DFT results

[B2GP-PLYP-D3(BJ)//ωB97X-D3(BJ)] O atom loss from gaseous POBr2 to form PBr2 (remark: not checked against measurements): bond cleavage energy at 0 K = 4.80 eV
[ωB97M-V//ωB97X-D3(BJ)] gas-phase dissociation GeH2(py) → GeH2 + pyridine, py: pyridine (remark: not checked against measurements): bond cleavage energy at 0 K = 1.02 eV
[r2SCAN-D4//ωB97X-D3(BJ)] gas-phase dissociation YEtCl2 → YEtCl + Cl (remark: not checked against measurements): bond cleavage energy at 0 K = 5.53 eV
[CCSD(T)//ωB97X-D3(BJ)] the gas-phase dissociation RhCl → Rh + Cl (remark: not checked against measurements; a ground state's spin is unsure; an atom's spin-orbit lowering may be too small): bond cleavage energy at 0 K = 3.47 eV